First-principles data

When F trapped at a vacancy of Hf in HfC (Fm-3m) is calculated with r²SCAN+rVV10 on rescaled r²SCAN geometries (remark: not checked against measurements; the lone vacancy reconstructs, with host C displaced off the lattice sites), the base-10 logarithm of the number of vacancies per host atom needed to bind half of the fluorine atoms at 100 °C is -76.8, the base-10 logarithm of the number of vacancies per host atom needed to bind half of the fluorine atoms at 400 °C is -42.1 and the base-10 logarithm of the number of vacancies per host atom needed to bind half of the fluorine atoms at 800 °C is -26.1. When fluorine trapped by the nitrogen vacancy in hexagonal VN (P-6m2, No. 187) is calculated with DFT-r2SCAN (remark: not checked against measurements), the base-10 logarithm of the number of vacancies per host atom needed to bind half of the fluorine atoms at 100 °C is -77.0, the base-10 logarithm of the number of vacancies per host atom needed to bind half of the fluorine atoms at 400 °C is -43.0 and the base-10 logarithm of the number of vacancies per host atom needed to bind half of the fluorine atoms at 800 °C is -27.3.